Computed values

Formula; System; Theory; Remark; ⁶⁷Zn quadrupole coupling constant (C_Q) [MHz]; EFG tensor asymmetry
glassy InGaZnO4; "Zn atom (bonded to 4 O; 2.83 Å from the defect) at an O vacancy (charge +2; the missing O was bonded to 2 In and 1 Zn; nearest metals In at 2.0 Å, In at 2.1 Å, Zn at 2.8 Å, Zn at 3.5 Å and Ga at 3.6 Å)"; r²SCAN; "such values missed their lab check; a learned potential made the glass; includes a lasting rearrangement of the glass"; 14.8; 0.85